(40-1)-oriented monoclinic zirconium titanium telluride Zr2TiTe6 surface in C2/m, outermost layer Te, subsurface Te, Zr, Te and Ti / r2SCAN+rVV10 / WF 5.31 eV
(001)-oriented orthorhombic lithium praseodymium germanide LiPrGe2 surface in Pnma, outermost layer Ge, subsurface Li / r2SCAN / direction-averaged surface stress (tensile positive) -0.1 N/m
spinel cobalt chromite in Fd-3m / r2SCAN+U / magnetic moment 0.43 Bohr magnetons per atom [measured: saturation moment per atom = 0.0257 μB (spinel, 0 K)]
(010)-oriented monoclinic hafnium niobium carbide Hf5NbC6 surface in C2/m, outermost layer Hf2C2, subsurface HfNbC2 / r2SCAN / surface energy σ 3.71 J/m²